Computed values

Calculations on the reaction CHCO* → CH* + CO* on Mo(321) with RPBE//rev-vdW-DF2 (remark: the saddle has no imaginary mode on a rigid slab) yield an activation barrier from the adsorbed reactant of 0.80 eV.
Calculations on *C2H5 → *C2H4 + *H over Ir(211) with rev-vdW-DF2 (remark: this method missed its lab check) yield an activation barrier from the adsorbed reactant of 0.31 eV.
Calculations on CCHCHCHC(a) → CHCHCHC(a) + C(a) on Ru(0001) precovered with 3.9 × 10¹⁴ N atoms/cm² (1.02 nm² cell) with RPBE//rev-vdW-DF2 (remark: the layer rearranges into a higher form than its reference, and a lower one may exist; the search may have missed a lower arrangement of the layer) yield an activation barrier from the adsorbed reactant of 1.85 eV, a reverse activation barrier from the separately adsorbed products of 0.63 eV and an energy of the transition state less that on the clean surface, both relative to the gas of 1.21 eV.
Calculations on the reaction Si2H6* → 2 SiH3* on Si-terminated C54-TiSi2(111) precovered with 4.4 CH3CH(CH3)O per nm² (1.36 nm² cell) with rev-vdW-DF2 (remark: this method missed its lab check on clean surfaces' barriers; the surface itself rearranges; the layer rearranges into a lower form than its reference; an adsorbed state may be short-lived; the layer has a lower arrangement that the search missed; counts from the reactant's rearranged layer; the top may be too high, as its layer is in a higher form than the reactant's; the search may have missed a lower arrangement of the layer; only an estimate, as no saddle converged) yield an activation barrier from the adsorbed reactant of 1.30 eV.
With optB88-vdW//rev-vdW-DF2, we obtain for the reaction Mo(N(CH3)2)2* → Mo(N(CH3)2)* + N(CH3)2* on Si-terminated hexagonal MoSi2(10-11) (remark: the same calculation in rev-vdW-DF2 missed its lab check; only an estimate, as no saddle converged) an activation barrier from the adsorbed reactant of 0.41 eV.
Calculations on the reaction Rh(EtCp)(cod)* → Rh(cyclo[CCH2CH2CHCHCH2CH2CH])(EtCp)* + H* on Rh(211) (cod: 1,5-cyclooctadiene) with rev-vdW-DF2 (remark: this method missed its lab check) yield an activation barrier from the adsorbed reactant of 0.47 eV and an energy of the transition state relative to the gas-phase reactant of -2.77 eV.
Calculations on bond scission in MoO(NH2)Cl2* to give MoOCl2* and NH2* on a β-Mo2N(001) slab terminated by Mo and N atoms with rev-vdW-DF2 (remark: this method missed its lab check) yield an activation barrier from the adsorbed reactant of 1.25 eV.
With rev-vdW-DF2, we obtain for the reaction CH3CH2CH2* → CH3CHCH2* + H* on Si-terminated CoSi2(111) (remark: this method missed its lab check) an activation barrier from the adsorbed reactant of 1.14 eV.